Computed values

Crystal, Space group, Case, Theory, Remark, Result
osmium diselenide (OsSe2), "Pa-3, #205", -, mBEEF, doubtful: the gap is so narrow that the bands may be crossed or inverted, theoretical Eg 0.1 eV
Sc4AsSb2Bi, "P2/m, #10", -3.6% biaxial strain in the (001) plane, PET-OMAD-S (machine-learned potential), -, V/N 23 A^3/atom
Zr2O, P42/mnm, -, PBEsol, -, theoretical Eg 0.0 eV
TaPt4, I4/m, -, SevenNet-l3i5 (machine-learned potential), -, Hill shear modulus 60.76 GPa; VRH-averaged elastic modulus E 169.0 GPa; elastic modulus C11 326.3 GPa; elastic modulus C12 218.9 GPa; elastic modulus C13 228.8 GPa; elastic modulus C33 316.3 GPa
La3AuGa2, P4/mmm, -0.75% biaxial strain in the (001) plane, PBEsol, without LO-TO splitting, highest optical phonon frequency at Γ 132 cm^-1
antifluorite magnesium germanide, "Fm-3m, #225", -, r2SCAN, -, V/N 22 A^3/atom
Cd2Zn4S3Te3, "P3m1, #156", -, HSE06, -, theoretical lowest direct bandgap 0.803 eV
CsAuO, "Cmcm, #63", -, r2SCAN, -, theoretical lowest direct bandgap 1.958 eV